First-principles data

Calculations on the gas-phase reaction Ru(hfac)2(CO)2 → Ru(hfac)(CO)2 + hfac (hfac: hexafluoroacetylacetonato) with PBE0-D3(BJ) yield a minimum Ru-O distance to the leaving ligand in the reactant of 2.042 Å, an upper end of the range of Ru–O distances to the leaving ligand in the optimized reactant structure of 2.065 Å, a total Wiberg-Mayer bond order to the leaving ligand of 0.71, a QTAIM charge of the leaving ligand in the reactant of -0.63 e and a vertical bond dissociation energy, electronic energy only of 469 kJ mol⁻¹.